non-crystalline (SiO₂)₀.₈₀₂(Ta₂O₅)₀.₁₅₆(Sc₂O₃)₀.₀₄₂ was studied in a learned potential, where its density ρ equals 3.521 g/cm³, its atomic density equals 64.045 atoms/nm³ and its cation coordination number (average) equals 4.381. Fluorine incorporated on the oxygen site (FO) in non-crystalline O₇₅W₂₅ was studied in HSE06 (remark: this method failed its lab check; a learned potential made the glass; the carrier often lies away from the defect), where its standard deviation over sites of the 0/-1 transition level above the valence band edge equals 0.20 eV and its standard deviation over sites of the +1/-1 transition level above the valence band edge equals 0.18 eV. Within r2SCAN+rVV10, non-crystalline (Al₂O₃)₀.₄₄₆(Y₂O₃)₀.₃₃₉(ZrO₂)₀.₂₁₄ (remark: a learned potential made the glass; this method failed its lab check; its conductivities tend to be low) is found to have an AF thermal conductivity at room temperature of 1.01 W/m·K and a 300 K thermal diffusivity of 0.426 mm²/s. Within r2SCAN, non-crystalline O₆₆.₆₇Hf₃₃.₃₃ (remark: a learned potential made the glass) is found to have a static relative permittivity of 19.14 and a high-frequency relative permittivity of 4.52.